Simulation summary

r2SCAN+U gives Al2Fe2Sb2O9 (Pbam) a volume of 12.8 Å³ per atom.

ensemble Monte Carlo (on r2SCAN's valleys corrected by HSE06) gives GaSiS3 (P-31m) (remark: with couplings borrowed from higher states) a drift velocity of electrons at 100 kV/cm of 0.44 10⁷ cm/s.